crystal & symmetry & system & method & result \\
\hline
FeSbO4 & I41md & +2.4% biaxial strain in the (001) plane & PBEsol+DMFT & largest lasting moment of a d shell in the paramagnet 4.719 μB; largest instantaneous moment of a d shell 4.744 μB \\
CoSnO$_3$ & #148 & -1% uniaxial strain along [0001] & PBEsol+DMFT & largest lasting moment of a d shell in the paramagnet 2.886 μB; largest instantaneous moment of a d shell 2.908 μB \\
Ta$_7$Fe & #139 & - & PBEsol+DMFT & largest lasting moment of a d shell in the paramagnet 0.275 μB; largest instantaneous moment of a d shell 1.838 μB; mass enhancement of the quasiparticles 1.081 \\
Ti$_3$MnPt$_{12}$ & #229 & - & PBEsol+DMFT & largest lasting moment of a d shell in the paramagnet 4.138 μB; largest instantaneous moment of a d shell 4.213 μB \\
CrAl$_{12}$ & #204 & - & PBEsol+DMFT & largest lasting moment of a d shell in the paramagnet 0.334 μB; largest instantaneous moment of a d shell 1.983 μB; mass enhancement of the quasiparticles 1.087 \\
Fe$_2$GaC & #187 & -3% biaxial strain in the (10-10) plane, other dimensions held & PBEsol+DMFT & largest lasting moment of a d shell in the paramagnet 0.617 μB; largest instantaneous moment of a d shell 1.786 μB; mass enhancement of the quasiparticles 1.865 \\
TiZrVTe6 & Cm & +1.6% biaxial strain in the (001) plane, other dimensions held & PBEsol+DMFT & largest lasting moment of a d shell in the paramagnet 1.856 μB; largest instantaneous moment of a d shell 2.442 μB; mass enhancement of the quasiparticles 2.556 \\
CoPd$_5$ & #187 & - & PBEsol+DMFT & largest lasting moment of a d shell in the paramagnet 1.851 μB; largest instantaneous moment of a d shell 2.033 μB \\
Ni2CoCuIn2 & P3m1 & -1.5% biaxial strain in the (0001) plane & PBEsol+DMFT & largest lasting moment of a d shell in the paramagnet 0.497 μB; largest instantaneous moment of a d shell 1.439 μB; mass enhancement of the quasiparticles 1.630 \\
WMo$_3$S$_4$Se$_2$Te$_2$ & #156 & P3m1 order with 4% unlike pairs & PBEsol+DMFT & largest lasting moment of a d shell in the paramagnet 0.087 μB; largest instantaneous moment of a d shell 1.760 μB; mass enhancement of the quasiparticles 1.030 \\
CoPd2Zn & P4mm & - & PBEsol+DMFT & largest lasting moment of a d shell in the paramagnet 1.527 μB; largest instantaneous moment of a d shell 1.798 μB; mass enhancement of the quasiparticles 6.652 \\
Sr$_2$Cu$_2$O$_5$ & #55 & -1% uniaxial strain along [001] & PBEsol+DMFT & largest lasting moment of a d shell in the paramagnet 0.031 μB; largest instantaneous moment of a d shell 0.862 μB; mass enhancement of the quasiparticles 1.157 \\
RhAg$_2$Cu$_2$Al$_5$ & #8 & - & PBEsol+DMFT & largest lasting moment of a d shell in the paramagnet 0.000 μB; largest instantaneous moment of a d shell 1.074 μB; mass enhancement of the quasiparticles 1.012 \\
K$_2$MoOCl$_5$ & #107 & -3% uniaxial strain along [100] & PBEsol+DMFT & largest lasting moment of a d shell in the paramagnet 0.927 μB; largest instantaneous moment of a d shell 1.736 μB \\
PtSn2V2S10 & P-3m1 & - & PBEsol+DMFT & largest lasting moment of a d shell in the paramagnet 0.966 μB; largest instantaneous moment of a d shell 1.930 μB; mass enhancement of the quasiparticles 1.881 \\
RuCoCuAl & P4mm & - & PBEsol+DMFT & largest lasting moment of a d shell in the paramagnet 0.506 μB; largest instantaneous moment of a d shell 1.497 μB; mass enhancement of the quasiparticles 1.598 \\